Relaxed structures from a DFT study of an adlayer of atomic O on Al/Cu-terminated θ-CuAl2(101)

They can include metastable forms and reference structures, such as a clean host or a free molecule. Learned potentials proposed many of the starting structures, and made any amorphous part.

A slab (Al48Cu24O18), relaxed in rev-vdW-DF2 with the first 30 atoms held:
90
Lattice="12.0884 0 0 -3.0221 11.6434 0 0 0 20" pbc="T T F"
Al 3.979 2.763 6
Al 10.023 2.763 6
Al 0.957 6.644 6
Al 7.001 6.644 6
Al -2.065 10.525 6
Al 3.979 10.525 6
Cu 0 1.254 6.348
Cu 6.044 1.254 6.348
Cu 3.022 5.135 6.348
Cu 9.066 5.135 6.348
Cu 0 9.016 6.348
Cu 6.044 9.016 6.348
Al 0.957 3.626 6.696
Al 7.001 3.626 6.696
Al 3.979 7.507 6.696
Al 10.023 7.507 6.696
Al 0.957 11.388 6.696
Al 7.001 11.388 6.696
Al 2.065 1.235 7.896
Al 8.11 1.235 7.896
Al -0.957 5.116 7.896
Al 5.088 5.116 7.896
Al 2.065 8.997 7.896
Al 8.11 8.997 7.896
Cu 3.022 3.607 8.244
Cu 9.066 3.607 8.244
Cu 0 7.488 8.244
Cu 6.044 7.488 8.244
Cu 3.022 11.369 8.244
Cu 9.066 11.369 8.244
Al 8.097 5.971 8.535
Al 4.973 2.032 8.566
Al 11.038 2.058 8.569
Al 2.049 5.962 8.577
Al -0.976 9.882 8.561
Al 5.041 9.873 8.594
Al 6.975 3.541 9.6
Al 0.949 3.563 9.576
Al 10.021 7.512 9.625
Al 4 7.449 9.677
Al 7.015 11.349 9.747
Al 0.926 11.297 9.79
Cu 6.066 5.919 10.133
Cu 2.962 9.743 10.129
Cu 9.04 9.894 10.101
Cu 2.743 1.928 10.213
Cu 8.863 1.967 10.225
Cu -0.027 5.899 10.197
Al 6.936 8.28 10.433
Al 4.029 4.517 10.502
Al 0.924 8.161 10.467
Al 6.671 0.619 10.558
Al 9.763 4.285 10.574
Al 0.545 0.795 10.715
O 4.308 2.918 11.183
Cu -0.253 4.111 11.723
Cu 8.898 0.217 11.838
Cu 6.372 4.204 11.839
Cu 9.03 8.215 11.787
Cu 2.712 0.226 11.923
Cu 2.862 7.936 11.883
O 0.164 8.908 11.889
O 6.189 8.947 11.92
Al 7.701 6.208 12.047
O 9.223 5.281 12.067
O 6.059 1.021 12.232
O 3.583 5.274 12.16
Al 1.797 5.6 12.203
Al -1.372 6.329 12.228
O 0.025 1.562 12.442
Al 10.369 2.209 12.358
Al 1.337 10.165 12.559
Al 4.706 2.203 12.747
Al 4.961 6.352 12.667
Al 7.389 10.148 12.668
Al 1.633 2.441 12.784
Al 7.375 2.123 12.949
O 3.015 9.969 12.949
Al 4.725 9.438 13.037
O 1.261 4.127 13.08
Al -1.235 9.348 13.096
O 9.086 9.884 13.062
O 6.527 5.978 13.309
O 3.137 1.878 13.446
O -1.637 7.62 13.355
O 4.258 7.755 13.377
O 9.019 2.113 13.478
O 6.04 3.132 13.515
O -0.086 10.625 13.582
O 5.912 10.696 13.568

A slab (Al48Cu24O19), relaxed in rev-vdW-DF2 with the first 30 atoms held:
91
Lattice="12.0884 0 0 -3.0221 11.6434 0 0 0 20" pbc="T T F"
Al 3.979 2.763 6
Al 10.023 2.763 6
Al 0.957 6.644 6
Al 7.001 6.644 6
Al -2.065 10.525 6
Al 3.979 10.525 6
Cu 0 1.254 6.348
Cu 6.044 1.254 6.348
Cu 3.022 5.135 6.348
Cu 9.066 5.135 6.348
Cu 0 9.016 6.348
Cu 6.044 9.016 6.348
Al 0.957 3.626 6.696
Al 7.001 3.626 6.696
Al 3.979 7.507 6.696
Al 10.023 7.507 6.696
Al 0.957 11.388 6.696
Al 7.001 11.388 6.696
Al 2.065 1.235 7.896
Al 8.11 1.235 7.896
Al -0.957 5.116 7.896
Al 5.088 5.116 7.896
Al 2.065 8.997 7.896
Al 8.11 8.997 7.896
Cu 3.022 3.607 8.244
Cu 9.066 3.607 8.244
Cu 0 7.488 8.244
Cu 6.044 7.488 8.244
Cu 3.022 11.369 8.244
Cu 9.066 11.369 8.244
Al 5.026 2.098 8.53
Al 11.041 2.05 8.573
Al 1.964 5.907 8.552
Al 8.003 5.912 8.569
Al 4.993 9.801 8.582
Al -1.149 9.718 8.74
Al 0.92 3.512 9.61
Al 6.981 3.507 9.611
Al 9.972 7.331 9.639
Al 3.97 7.37 9.573
Al 6.935 11.322 9.606
Al 1.009 11.441 9.701
Cu -0.061 5.872 10.132
Cu 8.762 9.736 10.096
Cu 3.012 2.109 10.151
Cu 9.011 2.063 10.161
Cu 5.99 5.923 10.187
Cu 2.983 9.848 10.161
Al 1.192 0.467 10.379
Al 4.145 4.338 10.525
Al 10.203 4.31 10.513
Al 1.35 7.954 10.497
O -0.52 10.568 10.473
Al 7.149 0.479 10.556
Al 7.085 8.117 10.584
Cu 3.528 8.252 11.826
Cu 9.423 0.519 11.887
Cu 0.492 4.41 11.897
Cu 6.498 4.374 11.866
Cu 9.44 8.269 11.867
O 0.267 0.667 11.968
Cu 3.723 0.857 11.982
O 0.29 8.34 11.966
O 3.182 4.608 12.093
O 9.242 4.604 12.085
O 6.118 8.458 12.147
O 6.209 0.756 12.173
Al -0.298 9.967 12.261
Al 8.711 10.664 12.409
Al 8.868 2.905 12.581
Al -0.254 6.756 12.598
Al 2.769 10.648 12.556
Al -0.218 2.185 12.734
Al 2.851 2.947 12.713
Al 5.8 6.74 12.684
Al 2.721 6.132 12.855
Al 8.768 6.099 12.885
Al 5.695 9.976 12.925
Al 5.827 2.251 13.031
O -1.887 9.927 12.975
O 1.056 10.824 12.98
O 1.194 3.018 13.299
O 10.23 6.939 13.288
O 7.181 10.822 13.273
O 10.278 2.236 13.372
O 7.293 3.097 13.352
O 4.18 6.919 13.356
O 1.115 6.098 13.464
O 4.107 10.106 13.548
O 7.205 6.21 13.57
O 4.248 2.453 13.67

A slab (Al48Cu24O19), relaxed in rev-vdW-DF2 with the first 30 atoms held:
91
Lattice="12.0884 0 0 -3.0221 11.6434 0 0 0 20" pbc="T T F"
Al 3.979 2.763 6
Al 10.023 2.763 6
Al 0.957 6.644 6
Al 7.001 6.644 6
Al -2.065 10.525 6
Al 3.979 10.525 6
Cu 0 1.254 6.348
Cu 6.044 1.254 6.348
Cu 3.022 5.135 6.348
Cu 9.066 5.135 6.348
Cu 0 9.016 6.348
Cu 6.044 9.016 6.348
Al 0.957 3.626 6.696
Al 7.001 3.626 6.696
Al 3.979 7.507 6.696
Al 10.023 7.507 6.696
Al 0.957 11.388 6.696
Al 7.001 11.388 6.696
Al 2.065 1.235 7.896
Al 8.11 1.235 7.896
Al -0.957 5.116 7.896
Al 5.088 5.116 7.896
Al 2.065 8.997 7.896
Al 8.11 8.997 7.896
Cu 3.022 3.607 8.244
Cu 9.066 3.607 8.244
Cu 0 7.488 8.244
Cu 6.044 7.488 8.244
Cu 3.022 11.369 8.244
Cu 9.066 11.369 8.244
Al 5.01 2.108 8.528
Al 11.007 2.07 8.527
Al 1.976 5.934 8.547
Al 8.005 5.921 8.565
Al 5.005 9.794 8.555
Al -1.12 9.748 8.767
Al 6.966 3.526 9.589
Al 0.901 3.584 9.562
Al 3.969 7.383 9.579
Al 9.96 7.353 9.631
Al 6.917 11.326 9.599
Al 0.996 11.502 9.69
Cu -0.082 5.884 10.143
Cu 8.79 9.79 10.099
Cu 2.928 2.103 10.174
Cu 9.001 2.106 10.193
Cu 5.987 5.938 10.188
Cu 3.052 9.833 10.15
O -0.188 10.259 10.304
Al 0.712 0.958 10.355
Al 7.102 0.527 10.525
Al 4.114 4.356 10.538
Al 10.125 4.372 10.547
Al 1.301 8.006 10.478
Al 7.098 8.15 10.576
Cu 6.462 4.376 11.849
Cu 3.504 8.247 11.841
Cu 9.354 0.53 11.859
Cu 0.431 4.393 11.872
Cu 9.443 8.301 11.864
Cu 3.59 0.831 12
O 0.308 8.301 12.005
O 0.048 0.843 12.074
O 3.151 4.624 12.113
O 9.152 4.644 12.105
O 6.119 8.475 12.133
Al -0.278 9.959 12.132
O 6.194 0.772 12.15
Al 8.685 10.753 12.369
Al 2.773 10.664 12.532
Al 8.845 2.938 12.678
Al 2.786 2.959 12.705
Al -0.227 6.744 12.68
Al 5.816 6.756 12.687
O -1.875 10.027 12.836
Al 2.718 6.116 12.945
Al 8.752 6.144 12.935
Al 5.691 9.978 12.933
O 1.051 10.814 12.914
Al -0.334 2.281 13.024
Al 5.762 2.256 12.997
O 7.21 3.13 13.337
O 4.183 6.944 13.341
O 10.23 6.973 13.297
O 7.155 10.862 13.26
O 1.153 3.096 13.356
O 4.099 10.123 13.54
O 4.182 2.424 13.643
O 1.14 6.159 13.591
O 7.207 6.311 13.635
O 10.2 2.481 13.677

A slab (Al48Cu24O19), relaxed in rev-vdW-DF2 with the first 30 atoms held:
91
Lattice="12.0884 0 0 -3.0221 11.6434 0 0 0 20" pbc="T T F"
Al 3.979 2.763 6
Al 10.023 2.763 6
Al 0.957 6.644 6
Al 7.001 6.644 6
Al -2.065 10.525 6
Al 3.979 10.525 6
Cu 0 1.254 6.348
Cu 6.044 1.254 6.348
Cu 3.022 5.135 6.348
Cu 9.066 5.135 6.348
Cu 0 9.016 6.348
Cu 6.044 9.016 6.348
Al 0.957 3.626 6.696
Al 7.001 3.626 6.696
Al 3.979 7.507 6.696
Al 10.023 7.507 6.696
Al 0.957 11.388 6.696
Al 7.001 11.388 6.696
Al 2.065 1.235 7.896
Al 8.11 1.235 7.896
Al -0.957 5.116 7.896
Al 5.088 5.116 7.896
Al 2.065 8.997 7.896
Al 8.11 8.997 7.896
Cu 3.022 3.607 8.244
Cu 9.066 3.607 8.244
Cu 0 7.488 8.244
Cu 6.044 7.488 8.244
Cu 3.022 11.369 8.244
Cu 9.066 11.369 8.244
Al -0.893 9.86 8.485
Al 11.004 2.002 8.619
Al 5 2.06 8.579
Al 1.962 5.918 8.582
Al 7.968 5.908 8.568
Al 4.997 9.825 8.576
Al 0.897 3.513 9.56
Al 6.957 3.538 9.599
Al 3.915 7.428 9.607
Al 9.952 7.35 9.569
Al 0.964 11.35 9.633
Al 6.926 11.307 9.668
Cu 9.409 9.735 10
Cu 2.935 2.082 10.142
Cu -0.097 5.929 10.135
Cu 8.938 2.016 10.182
Cu 5.926 5.994 10.181
Cu 2.897 9.786 10.158
Al 10.041 4.369 10.548
Al 1.057 8.146 10.549
Al 7.039 0.415 10.584
Al 1.034 0.503 10.555
Al 3.979 4.408 10.558
Al 7.095 8.318 10.718
O 7.519 10.155 11.01
Cu 0.179 4.376 11.801
Cu 6.188 4.373 11.819
Cu 9.402 8.12 11.818
Cu 3.172 0.55 11.886
Cu 3.294 8.232 11.908
O 11.908 0.674 12.007
O -0.077 8.402 12.01
Cu 9.03 0.61 12.125
O 5.928 0.673 12.103
O 2.925 4.601 12.107
O 8.962 4.641 12.061
O 5.962 8.452 12.223
Al -0.727 9.983 12.501
Al 2.399 10.619 12.543
Al 2.487 2.9 12.56
Al 8.498 2.981 12.556
Al 8.284 10.717 12.585
Al 11.441 2.248 12.667
Al -0.357 6.742 12.721
Al 5.66 6.738 12.716
Al 5.429 2.206 12.81
Al 8.591 6.135 12.932
Al 2.538 6.076 12.981
Al 5.382 9.947 12.962
O -2.375 9.842 13.094
O 0.841 3.016 13.189
O 6.879 3.071 13.248
O 0.739 10.738 13.152
O 4.02 6.88 13.341
O 9.867 2.256 13.389
O 10.115 6.829 13.386
O 3.84 2.247 13.462
O 3.735 9.935 13.454
O 6.766 10.876 13.482
O 7.032 6.2 13.633
O 1.009 6.286 13.685

A slab (Al48Cu24O21), relaxed in rev-vdW-DF2 with the first 30 atoms held:
93
Lattice="12.0884 0 0 -3.0221 11.6434 0 0 0 20" pbc="T T F"
Al 3.979 2.763 6
Al 10.023 2.763 6
Al 0.957 6.644 6
Al 7.001 6.644 6
Al -2.065 10.525 6
Al 3.979 10.525 6
Cu 0 1.254 6.348
Cu 6.044 1.254 6.348
Cu 3.022 5.135 6.348
Cu 9.066 5.135 6.348
Cu 0 9.016 6.348
Cu 6.044 9.016 6.348
Al 0.957 3.626 6.696
Al 7.001 3.626 6.696
Al 3.979 7.507 6.696
Al 10.023 7.507 6.696
Al 0.957 11.388 6.696
Al 7.001 11.388 6.696
Al 2.065 1.235 7.896
Al 8.11 1.235 7.896
Al -0.957 5.116 7.896
Al 5.088 5.116 7.896
Al 2.065 8.997 7.896
Al 8.11 8.997 7.896
Cu 3.022 3.607 8.244
Cu 9.066 3.607 8.244
Cu 0 7.488 8.244
Cu 6.044 7.488 8.244
Cu 3.022 11.369 8.244
Cu 9.066 11.369 8.244
Al 11.045 2.093 8.469
Al 1.979 5.975 8.469
Al 5.001 9.856 8.469
Al 5.018 2.131 8.7
Al 8.041 6.013 8.7
Al -1.026 9.894 8.7
Al 0.886 3.617 9.564
Al 3.908 7.498 9.564
Al 6.93 11.379 9.564
Al 7.041 3.745 9.723
Al 10.063 7.627 9.723
Al 0.997 11.507 9.723
Cu 2.812 2.07 10.141
Cu 5.835 5.951 10.141
Cu 8.856 9.832 10.141
Cu 9.125 2.099 10.151
Cu 0.059 5.981 10.151
Cu 3.081 9.861 10.151
Al 0.619 0.962 10.359
O 6.045 2.329 10.389
Al 3.642 4.843 10.359
O 9.068 6.211 10.389
Al 6.663 8.724 10.359
O 0.001 10.092 10.389
Al 7.074 0.616 10.464
Al 10.096 4.496 10.463
Al 1.03 8.378 10.464
Cu 9.447 0.559 11.857
Cu 0.382 4.441 11.858
Cu 3.404 8.322 11.858
Cu 3.596 0.839 11.993
Cu 6.619 4.72 11.993
Cu 9.641 8.601 11.993
O 0.038 0.901 12.099
O 3.06 4.782 12.099
O 6.082 8.663 12.099
O 6.447 0.657 12.198
O 9.469 4.538 12.197
O 0.403 8.419 12.198
Al 5.863 2.319 12.361
Al 8.885 6.199 12.361
Al -0.182 10.081 12.361
Al 2.749 3.046 12.474
Al 5.772 6.927 12.474
Al 8.793 10.808 12.474
Al 8.935 2.922 12.714
Al -0.131 6.804 12.713
Al 2.89 10.685 12.713
Al -0.284 2.28 13.137
O 4.306 2.521 13.112
O 7.222 3.175 13.059
Al 2.738 6.161 13.136
O 7.329 6.402 13.112
O 10.244 7.056 13.059
Al 5.76 10.042 13.136
O -1.738 10.283 13.112
O 1.177 10.937 13.059
O 1.189 3.159 13.32
O 4.212 7.04 13.32
O 7.233 10.921 13.32
O 10.237 2.405 13.765
O 1.171 6.286 13.764
O 4.192 10.166 13.763

A slab (Al48Cu24O21), relaxed in rev-vdW-DF2 with the first 30 atoms held:
93
Lattice="12.0884 0 0 -3.0221 11.6434 0 0 0 20" pbc="T T F"
Al 3.979 2.763 6
Al 10.023 2.763 6
Al 0.957 6.644 6
Al 7.001 6.644 6
Al -2.065 10.525 6
Al 3.979 10.525 6
Cu 0 1.254 6.348
Cu 6.044 1.254 6.348
Cu 3.022 5.135 6.348
Cu 9.066 5.135 6.348
Cu 0 9.016 6.348
Cu 6.044 9.016 6.348
Al 0.957 3.626 6.696
Al 7.001 3.626 6.696
Al 3.979 7.507 6.696
Al 10.023 7.507 6.696
Al 0.957 11.388 6.696
Al 7.001 11.388 6.696
Al 2.065 1.235 7.896
Al 8.11 1.235 7.896
Al -0.957 5.116 7.896
Al 5.088 5.116 7.896
Al 2.065 8.997 7.896
Al 8.11 8.997 7.896
Cu 3.022 3.607 8.244
Cu 9.066 3.607 8.244
Cu 0 7.488 8.244
Cu 6.044 7.488 8.244
Cu 3.022 11.369 8.244
Cu 9.066 11.369 8.244
Al -0.854 9.863 8.419
Al 7.937 5.875 8.513
Al 10.995 1.965 8.617
Al 5.012 2.081 8.571
Al 1.96 5.933 8.605
Al 5.043 9.847 8.623
Al 0.879 3.532 9.538
Al 3.909 7.449 9.628
Al 0.971 11.382 9.611
Al 6.956 3.532 9.653
Al 9.855 7.265 9.775
Al 7.021 11.248 9.768
Cu 9.436 9.666 9.87
Cu 2.925 2.105 10.142
Cu 5.853 5.935 10.133
Cu 8.941 1.994 10.174
Cu -0.129 5.962 10.166
Cu 2.876 9.806 10.17
Al 10.177 4.253 10.502
Al 7.078 0.403 10.621
Al 1.014 0.618 10.607
Al 3.975 4.413 10.553
Al 0.958 8.207 10.612
Al 7.148 8.333 10.687
O 7.779 10.06 11.084
O -1.523 10.645 11.229
O 8.654 7.41 11.257
Cu 0.317 4.366 11.793
Cu 3.425 0.7 11.878
Cu 6.297 4.442 11.898
O 9.078 4.639 11.946
Cu 3.236 8.254 11.912
Cu 9.148 0.624 12.111
O -0.176 0.752 12.062
O 2.956 4.598 12.11
O -0.155 8.392 12.123
O 6.004 0.705 12.18
O 6.027 8.462 12.167
Al 8.618 3.026 12.571
Al 8.661 6.231 12.628
Al 5.594 6.772 12.596
Al 2.441 10.638 12.557
Al 2.618 2.899 12.675
Al -0.381 6.702 12.748
Al -0.754 9.989 12.674
Al 8.436 10.748 12.668
Al -0.538 2.304 12.806
Al 5.436 9.973 12.886
Al 5.568 2.227 12.953
Al 2.542 6.085 12.963
O 0.76 10.806 13.103
O 0.968 3.035 13.29
O 7.015 3.113 13.285
O 7.053 6.122 13.289
O 4.015 6.905 13.34
O 3.798 9.937 13.432
O 6.831 10.874 13.444
O 9.957 2.335 13.457
O 4.013 2.432 13.63
O 10.12 6.595 13.583
O 1.013 6.25 13.682
O -2.296 10.13 13.663
Cu 9.748 8.34 14.077

A slab (Al48Cu24O21), relaxed in rev-vdW-DF2 with the first 30 atoms held:
93
Lattice="12.0884 0 0 -3.0221 11.6434 0 0 0 20" pbc="T T F"
Al 3.979 2.763 6
Al 10.023 2.763 6
Al 0.957 6.644 6
Al 7.001 6.644 6
Al -2.065 10.525 6
Al 3.979 10.525 6
Cu 0 1.254 6.348
Cu 6.044 1.254 6.348
Cu 3.022 5.135 6.348
Cu 9.066 5.135 6.348
Cu 0 9.016 6.348
Cu 6.044 9.016 6.348
Al 0.957 3.626 6.696
Al 7.001 3.626 6.696
Al 3.979 7.507 6.696
Al 10.023 7.507 6.696
Al 0.957 11.388 6.696
Al 7.001 11.388 6.696
Al 2.065 1.235 7.896
Al 8.11 1.235 7.896
Al -0.957 5.116 7.896
Al 5.088 5.116 7.896
Al 2.065 8.997 7.896
Al 8.11 8.997 7.896
Cu 3.022 3.607 8.244
Cu 9.066 3.607 8.244
Cu 0 7.488 8.244
Cu 6.044 7.488 8.244
Cu 3.022 11.369 8.244
Cu 9.066 11.369 8.244
Al 2.141 5.985 8.496
Al -0.961 9.8 8.502
Al 10.996 1.996 8.595
Al 5.022 2.082 8.551
Al 7.997 5.941 8.566
Al 5.007 9.845 8.562
Al 0.883 3.488 9.551
Al 6.924 11.341 9.641
Al 0.925 11.38 9.578
Al 6.941 3.574 9.658
Al 9.976 7.28 9.695
Al 3.981 7.507 9.652
Cu 0.345 5.858 10.001
Cu 9.225 9.552 9.995
Cu 2.933 2.067 10.102
Cu 8.909 2.046 10.187
Cu 5.898 5.965 10.189
Cu 2.862 9.857 10.166
Al 6.882 0.553 10.603
Al 0.927 0.656 10.571
Al 4.062 4.29 10.564
Al 0.957 8.239 10.61
Al 10.064 4.365 10.751
Al 6.965 8.353 10.796
O 7.409 10.222 11.038
O -1.412 10.684 10.971
O -1.533 6.162 11.06
Cu 0.297 4.199 11.793
Cu 3.321 0.721 11.896
Cu 6.253 4.364 11.947
Cu 3.102 8.309 11.899
Cu 8.948 0.577 12.029
O 11.85 0.71 12.046
O 2.913 4.492 12.023
Cu 8.984 8.209 12.144
O -0.276 8.361 12.057
O 5.841 0.714 12.195
O 8.858 4.552 12.193
O 5.8 8.463 12.315
Al 2.232 6.074 12.482
Al -0.905 9.971 12.529
Al 5.334 6.738 12.609
Al 2.297 10.642 12.582
Al 8.187 10.766 12.632
Al -0.83 6.755 12.669
Al 2.612 2.878 12.804
Al 8.592 2.89 12.795
Al -0.552 2.251 12.882
Al 8.34 6.074 12.963
Al 5.501 2.197 13.087
O 0.615 5.876 13.112
Al 5.239 9.956 13.065
O 0.59 10.777 13.06
O 3.666 6.839 13.179
O -2.524 9.871 13.258
O 0.981 2.874 13.41
O 6.976 2.995 13.445
O 6.67 5.964 13.441
O 6.624 10.933 13.47
O 9.993 2.312 13.631
O 9.789 6.813 13.619
O 3.603 10.009 13.573
O 3.978 2.456 13.793
